Calculations on an F atom (in FS; bonded to S) of reacted SF6 (split into FS (on W) and 5 × F (on W)) on bare W(110) (coverage 0.88 per nm²) with PBEsol ΔSCF on r2SCAN+rVV10 geometries (remark: its lab check passed, but had no case like this; other products may be lower) yield a core-level F 1s binding energy (from the Fermi level, calibrated to one measured line) of 682.98 eV.

Calculations on an F atom (bonded to H, and to Al of the surface; donating an H bond to F) of intact adsorbed HF on a-Al2O3 with F coverage of 7.2 nm⁻² (coverage 0.90 × 10¹⁴ cm⁻²) with HSE06 ΔSCF on r2SCAN+rVV10 geometries (remark: its lab check passed, but had no case like this; one small patch, and a learned potential made the glass; the surface is metastable, as it has a lower form; at best metastable, as a reacted form is lower; a bond of the surface opens) yield a core-level F 1s binding energy (from the vacuum level of the adsorbate-free surface, calibrated to one measured line) of 694.18 eV.

Calculations on an F atom (in F5Mo; bonded to Mo; 2.1 Å above the adsorbate-free surface's top heavy atom; one of 4 alike) of reacted MoF6 (split into F5H2MoN (with NH2 from the slab, with no bond to the surface) and F (on Si)) on β-Si3N4 (0001) with surface densities of 6.0 nm⁻² for NH2 and 6.0 nm⁻² for NH (coverage 0.67 × 10¹⁴ cm⁻²) with r2SCAN ΔSCF on r2SCAN+rVV10 geometries (remark: its lab check passed, but had no case like this; other products may be lower; less sure, as electrons probably drifted into a level that the hole pulls down) yield a core-level F 1s binding energy (from the vacuum level of the adsorbate-free surface, calibrated to one measured line) of 688.98 eV.

With HSE06 ΔSCF on r2SCAN+rVV10 geometries, we obtain for an F atom (bonded to Mo; F-Mo 1.82 Å; one of 2 alike) of intact adsorbed MoF6 on pristine monoclinic HfO2(-111) (coverage 0.76 × 10¹⁴ cm⁻²) (remark: its lab check passed, but had no case like this; at best metastable, as a reacted form is lower; less sure, as electrons probably drifted into a level that the hole pulls down) a core-level F 1s binding energy (from the vacuum level of the adsorbate-free surface, calibrated to one measured line) of 691.07 eV.

With r2SCAN ΔSCF on r2SCAN+rVV10 geometries, we obtain for an F atom (bonded to Si of the surface) of reacted SiF4 (split into F3Si (on Si) and F (on Si)) on pristine NiSi(010) in the Pnma setting with b as the smallest lattice parameter (coverage 0.89 × 10¹⁴ cm⁻²) (remark: its lab check passed, but had no case like this; the thin slab distorts; the surface is metastable, as it has a lower form; other products may be lower) a core-level F 1s binding energy (from the Fermi level, calibrated to one measured line) of 685.07 eV.

With RPBE ΔSCF on r2SCAN+rVV10 geometries, we obtain for an F atom (in CF; bonded to C) of reacted CF2 (split into CF (on Al and Ni) and F (on Al)) on clean NiAl(110) slab (coverage 1.08 × 10¹⁴ cm⁻²) (remark: its lab check passed, but had no case like this; other products may be lower) a core-level F 1s binding energy (from the Fermi level, calibrated to one measured line) of 684.89 eV.

With r2SCAN ΔSCF on r2SCAN+rVV10 geometries, we obtain for an F atom (bonded to C; one of 6 alike) of intact adsorbed hexafluoroacetylacetone (enol) on clean CoSi2(111) surface with Si–Co–Si trilayer termination (coverage 0.91 × 10¹⁴ cm⁻²) (remark: its lab check passed, but had no case like this) a core-level F 1s binding energy (from the Fermi level, calibrated to one measured line) of 687.09 eV.

With PBEsol ΔSCF on r2SCAN+rVV10 geometries, we obtain for an F atom (bonded to Ti of the surface; one of 3 alike) of reacted NF3 (split into N (on N and Ti) and 3 × F (on Ti)) on clean TiN(100) slab (coverage 0.86 × 10¹⁴ cm⁻²) (remark: its lab check passed, but had no case like this; other products may be lower) a core-level F 1s binding energy (from the Fermi level, calibrated to one measured line) of 683.91 eV.

With PBEsol ΔSCF on HSE06 geometries, we obtain for an added F atom (bonded to 1 Zn at 2.05 Å and 1 In at 2.19 Å with an angle of 107°; 1.1 Å into the amorphous InGaZnO4 from the interface) at an O vacancy with added 2 F (charge 0; 2.0 Å into the amorphous InGaZnO4 from the interface) in a stack of amorphous SiO2 on amorphous InGaZnO4 (model 2) (remark: atoms' shifts narrowly missed their lab check; one small model of the interface) a core-level F 1s binding energy (from the valence band maximum of amorphous InGaZnO4, calibrated to one measured line) of 683.15 eV.

With PBEsol ΔSCF on r2SCAN+rVV10 geometries, we obtain for an F atom (in C4F6, which has no bond to the surface; bonded to C; F-C 1.35 Å; one of 4 alike) of reacted octafluorocyclobutane (split into C4F6 (with no bond to the surface) and 2 × F (on Si)) on bare Si(100) in the p(2×2) buckled-dimer reconstruction (coverage 0.85 × 10¹⁴ cm⁻²) (remark: its lab check passed, but had no case like this; other products may be lower) a core-level F 1s binding energy (from the vacuum level of the adsorbate-free surface, calibrated to one measured line) of 693.03 eV.

With RPBE ΔSCF on r2SCAN+rVV10 geometries, we obtain for an F atom (bonded to C, and to Ru of the surface) of intact adsorbed CH3F on adsorbate-free Ru(0001) (coverage 0.99 × 10¹⁴ cm⁻²) (remark: its lab check passed, but had no case like this) a core-level F 1s binding energy (from the Fermi level, calibrated to one measured line) of 686.29 eV.

Calculations on an F atom (bonded to Ti, and to Ir of the surface; one of 2 alike) of intact adsorbed TiF4 on adsorbate-free Ir(111) (coverage 0.98 × 10¹⁴ cm⁻²) with RPBE ΔSCF on r2SCAN+rVV10 geometries (remark: its lab check passed, but had no case like this) yield a core-level F 1s binding energy (from the Fermi level, calibrated to one measured line) of 683.37 eV.

With PBEsol ΔSCF on HSE06 geometries, we obtain for an added F atom (bonded to 2 Al at 1.76 to 1.98 Å with an angle of 113°; 4.2 Å into the amorphous Al2O3 from the interface) at an O vacancy with added 2 F (charge 0; 5.6 Å into the amorphous Al2O3 from the interface) in a stack of amorphous Al2O3/amorphous InGaZnO4 heterostructure (remark: atoms' shifts narrowly missed their lab check; one small model of the interface) a core-level F 1s binding energy (from the valence band maximum of amorphous InGaZnO4, calibrated to one measured line) of 684.26 eV.

With r2SCAN ΔSCF on r2SCAN+rVV10 geometries, we obtain for an F atom (bonded to C; one of 6 alike) of intact adsorbed hexafluorobutadiene on adsorbate-free Co(0001) (coverage 1.19 × 10¹⁴ cm⁻²) (remark: its lab check passed, but had no case like this) a core-level F 1s binding energy (from the Fermi level, calibrated to one measured line) of 686.06 eV.

Calculations on an F atom (bonded to 3 Rh of the surface; one of 2 alike) of reacted ClF3 (split into Cl (on Rh) and 3 × F (on Rh)) on bare Rh(111) (coverage 1.01 per nm²) with RPBE ΔSCF on r2SCAN+rVV10 geometries (remark: its lab check passed, but had no case like this; other products may be lower) yield a core-level F 1s binding energy (from the Fermi level, calibrated to one measured line) of 682.67 eV.

With r2SCAN ΔSCF on r2SCAN+rVV10 geometries, we obtain for an F atom (bonded to W, and to Ti of the surface; F-W 2.15 Å, F-surface Ti 1.94 Å) of intact adsorbed WF6 on pristine (001) facet of C54-type TiSi2 (coverage 0.64 × 10¹⁴ cm⁻²) (remark: its lab check passed, but had no case like this; the thin slab distorts; the surface is metastable, as it has a lower form; at best metastable, as a reacted form is lower) a core-level F 1s binding energy (from the Fermi level, calibrated to one measured line) of 684.56 eV.

With r2SCAN ΔSCF on r2SCAN+rVV10 geometries, we obtain for an F atom (bonded to Si of the surface) of reacted ClF3 (split into ClF (with no bond to the surface), CH3F (with CH3 from the slab, with no bond to the surface) and F (on Si)) on a-SiO2 (4.1 Si-CH3/nm²) (coverage 0.69 × 10¹⁴ cm⁻²) (remark: its lab check passed, but had no case like this; one small patch, and a learned potential made the glass; other products may be lower) a core-level F 1s binding energy (from the vacuum level of the adsorbate-free surface, calibrated to one measured line) of 692.27 eV.

Calculations on an F atom (bonded to 3 Cu of the surface) of reacted ClF (split into F (on Cu) and Cl (on Cu)) on adsorbate-free Cu(111) (coverage 1.14 × 10¹⁴ cm⁻²) with r2SCAN ΔSCF on r2SCAN+rVV10 geometries (remark: its lab check passed, but had no case like this; other products may be lower) yield a core-level F 1s binding energy (from the Fermi level, calibrated to one measured line) of 683.09 eV.

With HSE06 ΔSCF on r2SCAN+rVV10 geometries, we obtain for an F atom (bonded to B; accepting 2 H bonds from N; one of 3 alike) of intact adsorbed BF3 on AlN(0001) with 75% NH2 and 25% NH3 on the top-layer Al sites (coverage 1.00 × 10¹⁴ cm⁻²) (remark: its lab check passed, but had no case like this; the slab has an unscreened polarization field; the slab's own field lowers the top's lines by roughly 0.55 eV against the substrate's) a core-level F 1s binding energy (from the vacuum level of the adsorbate-free surface, calibrated to one measured line) of 689.76 eV.

With HSE06 ΔSCF on r2SCAN+rVV10 geometries, we obtain for an F atom (bonded to Zn of the surface) of intact adsorbed ClF3 on clean amorphous InGaZnO4 surface (coverage 0.86 × 10¹⁴ cm⁻²) (remark: its lab check passed, but had no case like this; one small patch, and a learned potential made the glass; partly dissociated, with a bond stretched by over 18%; at best metastable, as a reacted form is lower) a core-level F 1s binding energy (from the vacuum level of the adsorbate-free surface, calibrated to one measured line) of 689.70 eV.

Calculations on an added F atom (bonded to 1 Ga at 1.91 Å and 1 Hf at 2.12 Å with an angle of 145°; 0.3 Å into the amorphous InGaZn4O7 from the interface) at an O vacancy with added F (charge +1; 0.3 Å into the amorphous InGaZn4O7 from the interface) in a stack of amorphous HfO2 on amorphous InGaZn4O7 with PBEsol ΔSCF on HSE06 geometries (remark: atoms' shifts narrowly missed their lab check; one small model of the interface) yield a core-level F 1s binding energy (from the valence band maximum of amorphous InGaZn4O7, calibrated to one measured line) of 684.33 eV.

With r2SCAN ΔSCF on r2SCAN+rVV10 geometries, we obtain for an F atom (bonded to W) of intact adsorbed WF6 on adsorbate-free Mo(110) (coverage 0.89 × 10¹⁴ cm⁻²) (remark: its lab check passed, but had no case like this; partly dissociated, with a bond stretched by over 18%; at best metastable, as a reacted form is lower) a core-level F 1s binding energy (from the Fermi level, calibrated to one measured line) of 683.40 eV.

With PBEsol ΔSCF on r2SCAN+rVV10 geometries, we obtain for an F atom (bonded to Ta; F-Ta 1.87 Å) of intact adsorbed TaF5 on bare RuAl(110) (coverage 1.00 per nm²) (remark: its lab check passed, but had no case like this) a core-level F 1s binding energy (from the Fermi level, calibrated to one measured line) of 684.78 eV.

Calculations on an F atom (bonded to C; one of 3 alike) of gaseous 2,2,2-trifluoroethanol (CF3CH2OH) (isolated molecule) with PBEsol ΔSCF on r2SCAN+rVV10 geometries yield a core-level F 1s binding energy (from the vacuum level, calibrated to one measured line) of 694.17 eV and a core-level F 1s binding-energy shift (relative to F bonded to H in gaseous HF) of -0.14 eV.

With r2SCAN ΔSCF on r2SCAN+rVV10 geometries, we obtain for an F atom (bonded to B; one of 3 alike) of gaseous boron trifluoride (BF3) (gas phase, single molecule) a core-level F 1s binding energy (from the vacuum level, calibrated to one measured line) of 694.81 eV, a core-level F 1s binding-energy shift (relative to F bonded to H in gaseous HF) of 0.50 eV, an initial-state part of the F 1s shift (relative to F bonded to H in gaseous HF) of 1.18 eV and a final-state (screening) part of the F 1s shift (relative to F bonded to H in gaseous HF) of -0.68 eV.